DFT-LDA run on CuSnAsTe (R3m) finished: softest optical mode frequency at q = 0 (negative if unstable) = 38.94 cm⁻¹
GGA-PBEsol run on Mn-Ga-Al compound Mn3Ga2Al (Cmmm, no. 65), shear strain of +3% between the [010] and [001] directions finished: near-Fermi-level density of states (DOS, window half-width ≈ 0.2 eV) = 0.498 states/eV per atom, spin polarization ratio near the Fermi energy = -33.27 %, max. atomic spin moment ms = 2.426 μB, ΔE vs. the undeformed cell = 4.177 meV atom⁻¹, σ_shear = 3.486 GPa
GAM run on Pb3SnSeTe3 (P4/mmm, no. 123), +3% equibiaxial strain in (001) (remark: without LO-TO splitting) finished: highest optical phonon frequency at Γ = 109 cm⁻¹
CHGNet 0.3.0 (machine-learned potential) run on Ti-Cu-Pd compound Ti2CuPd5 (I4/mmm, no. 139) finished: softest optical mode frequency at q = 0 (negative if unstable) = 34.72 cm⁻¹
LDA (VWN) run on silver lead tin chloride (Ag2PbSnCl6) (R3, no. 146) finished: calculated energy band gap = 2.64 eV
M08-HX run on CsC2N2Br (R-3m, no. 166) finished: calculated energy band gap = 8.86 eV
GFN1-xTB (tight binding) run on ordered Sn0.1Si0.3Ge0.6 (Cm, no. 8), shear strain of +3.38% between the [010] and [100] directions (remark: without LO-TO splitting) finished: highest optical phonon frequency at Γ = 349 cm⁻¹
HSE06 hybrid DFT run on AlB4N5 (Imm2, no. 44), (001)-plane biaxial strain: +2%, cell clamped out of plane finished: calculated lowest direct band-gap energy E_dir = 4.663 eV